Computed values

CsAuS₂ (P4/mbm, no. 127) / HSE / mass per unit volume 5.445 g/cm3 / average nearest-neighbor distance 2.666 Å / unit cell dimension a 8.189 Å / cell length c 3.583 Å / Cs–neighbour distance averaged over the 14 closest atoms 3.776 Å
Al₄Si₄Te₃Se (Pm, no. 6) / r2SCAN+rVV10 / mass per unit volume 3.590 g/cm3 / average nearest-neighbor distance 2.472 Å / unit cell dimension a 6.828 Å / b lattice parameter 3.948 Å / cell length c 11.92 Å / conventional unit cell angle β 101.0 deg
Sn₄Ge₄Se₃STe₄ (Cm, no. 8) / r2SCAN+rVV10 / mass per unit volume 5.835 g/cm3 / average nearest-neighbor distance 2.683 Å / unit cell dimension a 9.404 Å / b lattice parameter 8.178 Å / cell length c 12.33 Å / conventional unit cell angle β 112.0 deg
Cs3Rb2CuBiSb (R3m) / HSE / mass per unit volume 4.563 g/cm3 / average nearest-neighbor distance 3.345 Å / unit cell dimension a 6.413 Å / cell length c 29.55 Å / mean nearest-neighbour (NN) separation for antimony 2.513 Å / mean nearest-neighbour (NN) separation for bismuth 2.608 Å
Co₂Cu₃AgAl₄ (Amm2, no. 38) / GGA-PBEsol / mass per unit volume 6.510 g/cm3 / average nearest-neighbor distance 2.570 Å / unit cell dimension a 3.818 Å / b lattice parameter 3.819 Å / cell length c 18.35 Å / Cu–neighbour distance averaged over the 12 closest atoms 2.615 Å
Fe₁₂SiGe₃ (Pm3̄m, no. 221) / GGA-PBEsol / mass per unit volume 8.621 g/cm3 / average nearest-neighbor distance 2.415 Å / unit cell dimension a 5.609 Å / Ge–neighbour distance averaged over the 8 closest atoms 2.438 Å / Si–neighbour distance averaged over the 8 closest atoms 2.400 Å
InGaSe2Te2 (P1) / HSE / mass per unit volume 5.471 g/cm3 / average nearest-neighbor distance 2.522 Å / unit cell dimension a 7.258 Å / b lattice parameter 7.708 Å / cell length c 8.082 Å / Ga–neighbour distance averaged over the 4 closest atoms 2.580 Å
Al2InGaP3Sb (Amm2) / HSE / mass per unit volume 3.967 g/cm3 / average nearest-neighbor distance 2.420 Å / unit cell dimension a 4.059 Å / b lattice parameter 8.145 Å / cell length c 11.48 Å / In–neighbour distance averaged over the 4 closest atoms 2.572 Å
Co₃IrAl₃Ga (Pmmm, no. 47) / r²SCAN / mass per unit volume 9.004 g/cm3 / average nearest-neighbor distance 2.463 Å / unit cell dimension a 2.926 Å / b lattice parameter 4.055 Å / cell length c 8.078 Å / Al–neighbour distance averaged over the 8 closest atoms 2.502 Å
InPd₄Bi₃ (Imm2, no. 44) / r²SCAN / mass per unit volume 11.06 g/cm3 / average nearest-neighbor distance 2.786 Å / unit cell dimension a 4.227 Å / b lattice parameter 11.51 Å / cell length c 7.206 Å / Bi–neighbour distance averaged over the 6 closest atoms 2.831 Å
KSeO4F (P-1) / GGA-PBEsol / mass per unit volume 2.949 g/cm3 / average nearest-neighbor distance 1.744 Å / unit cell dimension a 5.449 Å / b lattice parameter 5.954 Å / cell length c 7.524 Å / K–neighbour distance averaged over the 9 closest atoms 2.922 Å
Ag2HgGeSOTe2 (P1) / GGA-PBEsol / mass per unit volume 7.117 g/cm3 / average nearest-neighbor distance 2.292 Å / unit cell dimension a 5.197 Å / b lattice parameter 5.949 Å / cell length c 6.898 Å / S–neighbour distance averaged over the 4 closest atoms 2.482 Å